Calculated properties

r2SCAN+rVV10 predicts that the band of the O-H stretch of OH bonded to Si (2 modes per cell) at the reacting site before the step O-H* + SiMe3(NEt2) → O-SiMe2(NEt2)* + CH4 on amorphous SiO2 with 4.1 OH per nm² (1.5 nm² cell) (remark: not checked against measurements; one small patch, and a learned potential made the glass) has an infrared intensity (per cell, field normal to the surface) of 65 km/mol.